## CoSi$_2$ (Fm-3m), Co lattice sites left vacant at random, 5.8 defects per 100 lattice sites, i.e. 17% of the Co sublattice, static lattice, directionally averaged
PBEsol + Kubo-Greenwood results
remark: not checked against measurements
electrical resistivity in the T → 0 limit: 51.7 micro-ohm cm
residual electrical resistivity normalized by defect concentration: 8.9 μΩ cm per % of sites

## CoSi (P213), randomly placed interstitial N atoms, 12.0 per 100 lattice sites, atoms at rest, averaged over directions
LDA + Kubo-Greenwood on PBEsol geometries results
remark: not checked against measurements; unreliable and perhaps mostly an artifact, as the method gives even the perfect crystal a sizable resistivity; the host has few or slow carriers, so it may be off severalfold; run without spin, though such a defect may be magnetic; not fully relaxed
electrical resistivity in the T → 0 limit: 337 micro-ohm cm
residual electrical resistivity normalized by defect concentration: 28 μΩ cm per % of sites

## amorphous Rh65N35, melt-quenched, atoms at rest
r2SCAN + Kubo-Greenwood on PBEsol geometries results
remark: this method missed its lab check on glasses; some light atoms bonded to each other; partly a metal with trapped N2 molecules; not fully relaxed; a learned potential made the glass
resistivity at 0 K: 161 micro-ohm cm

## IrAl (Pm-3m), randomly distributed substitutional Ir on Al sites, 11.8 defects per 100 lattice sites, i.e. 24% of the Al sublattice, static lattice, directionally averaged
r2SCAN + Kubo-Greenwood on PBEsol geometries results
remark: not checked against measurements; spin-orbit coupling, which is left out, would probably raise it; a cell changed shape, which a film might not allow
electrical resistivity in the T → 0 limit: 200 micro-ohm cm
residual electrical resistivity normalized by defect concentration: 17 μΩ cm per % of sites

## Ta2N (P-3m1), randomly placed Ti atoms on Ta sites, 3.0 per 100 lattice sites, or 5% of the Ta sites, atoms at rest, averaged over directions
PBEsol + Kubo-Greenwood results
remark: not checked against measurements; the extrapolation to zero broadening is over 20% unsure; may be somewhat high, as the method gives the perfect crystal a resistivity too
electrical resistivity in the T → 0 limit: 3.7 micro-ohm cm
residual electrical resistivity normalized by defect concentration: 1.2 μΩ cm per % of sites

## TiN (Fm-3m), randomly distributed substitutional Cl on N sites, 5.8 defects per 100 lattice sites, i.e. 12% of the N sublattice, static lattice, directionally averaged
LDA + Kubo-Greenwood on PBEsol geometries results
remark: not checked against measurements
electrical resistivity in the T → 0 limit: 55.1 micro-ohm cm
residual electrical resistivity normalized by defect concentration: 9.6 μΩ cm per % of sites

## Pd2Al3 (P-3m1), antisite disorder, long-range order parameter 0.00, where 1 is ordered and 0 random, atoms at rest, averaged over directions
PBEsol + Kubo-Greenwood results
remark: not checked against measurements; the lattice partly rebuilt itself on relaxing; a cell changed shape, which a film might not allow; not fully relaxed
electrical resistivity in the T → 0 limit: 113 micro-ohm cm

## Ir (Fm-3m), randomly distributed N interstitials, defect-to-lattice-site ratio 5.8:100, frozen ions, orientationally averaged
r2SCAN + Kubo-Greenwood on PBEsol geometries results
remark: not checked against measurements
electrical resistivity in the T → 0 limit: 24.2 micro-ohm cm
residual electrical resistivity normalized by defect concentration: 4.2 μΩ cm per % of sites

## RuAl (Pm-3m), Al lattice sites left vacant at random, 11.8 defects per 100 lattice sites, i.e. 24% of the Al sublattice, static lattice, directionally averaged
PBEsol + Kubo-Greenwood results
remark: not checked against measurements; run without spin, though such a defect may be magnetic
electrical resistivity in the T → 0 limit: 75.5 micro-ohm cm
residual electrical resistivity normalized by defect concentration: 6.4 μΩ cm per % of sites

## MoSi2 (I4/mmm), antisite disorder, long-range order parameter 0.90, where 1 is ordered and 0 random, atoms at rest, averaged over directions
PBEsol + Kubo-Greenwood results
remark: not checked against measurements; the true value may be far higher, owing to localization; the host has few or slow carriers, so it may be off severalfold; run without spin, though such a defect may be magnetic
electrical resistivity in the T → 0 limit: 427 micro-ohm cm

## NiAl (Pm-3m), randomly distributed N interstitials, defect-to-lattice-site ratio 6.1:100, frozen ions, orientationally averaged
r2SCAN + Kubo-Greenwood on PBEsol geometries results
remark: not checked against measurements
electrical resistivity in the T → 0 limit: 86.9 micro-ohm cm
residual electrical resistivity normalized by defect concentration: 14 μΩ cm per % of sites

## Al$_3$Lu (Pm-3m), atomic site-swapping disorder, long-range order parameter S = 0.74, with 1 fully ordered and 0 fully disordered, static lattice, directionally averaged
PBEsol + Kubo-Greenwood results
remark: not checked against measurements
electrical resistivity in the T → 0 limit: 80.9 micro-ohm cm

## NiSi (Pnma), randomly distributed substitutional Si on Ni sites, 12.0 defects per 100 lattice sites, i.e. 24% of the Ni sublattice, static lattice, directionally averaged
r2SCAN + Kubo-Greenwood on PBEsol geometries results
remark: not checked against measurements; many defects may have changed form on relaxing; a cell changed shape, which a film might not allow
electrical resistivity in the T → 0 limit: 86.6 micro-ohm cm
residual electrical resistivity normalized by defect concentration: 7.2 μΩ cm per % of sites

## a-Ir$_{65}$C$_{35}$, generated by the melt-quench method, ionic motion neglected
r2SCAN + Kubo-Greenwood on PBEsol geometries results
remark: this method missed its lab check on glasses; some light atoms bonded to each other; a learned potential made the glass
resistivity at 0 K: 166 micro-ohm cm

## ZrAl (Cmcm), randomly distributed substitutional Zr on Al sites, 6.2 defects per 100 lattice sites, i.e. 12% of the Al sublattice, static lattice, directionally averaged
PBEsol + Kubo-Greenwood results
remark: not checked against measurements
electrical resistivity in the T → 0 limit: 132 micro-ohm cm
residual electrical resistivity normalized by defect concentration: 21 μΩ cm per % of sites

## a-LuSi, generated by the melt-quench method, ionic motion neglected
LDA + Kubo-Greenwood on PBEsol geometries results
remark: the same calculation in r2SCAN missed its lab check on glasses; a learned potential made the glass
resistivity at 0 K: 241 micro-ohm cm